| crystal | symmetry | system | method | result |
|---|---|---|---|---|
| InGaSe3 | Cc | - | hybrid DFT (HSE06) | calculated min. direct gap 1.79 eV |
| NiSO4 | Cmcm | - | derived from harmonic phonons (r2SCAN, with PBEsol+U's Born charges) | CV per unit volume at 298 K (r²SCAN, harmonic) 2.5 MJ/(m³·K) |
| AlO(OH) | Cmc21 | - | hybrid DFT (HSE06) | calculated min. direct gap 7.24 eV |
| Al2GeSiTe2 | R3m | - | hybrid DFT (HSE06) | HSE06 conduction-band complexity factor 4.8; me* (HSE06, lightest direction) 0.54 m_0; largest principal electron effective mass (HSE06) 0.69 m_0; smallest HSE06 direct gap between the first and second conduction bands near the band edge 0.23 eV; assured electron complexity factor (HSE06) 4.8; assured m*_DOS,e (HSE06) 1.65 m_0 |
| Hf4PbSr3Ge4O20 | C2 | - | DFT (r2SCAN) | calculated band-gap energy 4.2 eV |
| IrCoTi2Li2Si2 | I-42d | temperature: 900, bands: hse06, carriers: holes, doping: 19 | r2SCAN's bands fitted to HSE06's (with spin-orbit coupling) | HSE06+SOC band gap of the bands used 1.68 eV |
| Mg5Tl2Ga | I4/mcm | (101) surface | DFT (r2SCAN) | WF 3.8 eV |
| AlTi4SiN2 | Pmmn | pair: Al Si | a learned potential | lowest energy to swap two atoms with a machine-learned force field (MLFF-optimized cells, not reoptimized by DFT) -0.01 eV; E(lowest other ordering) − E(crystal) from an ML potential (ML-relaxed cells without DFT relaxation, smallest cells only unless clearly negative in another) -4 meV/atom |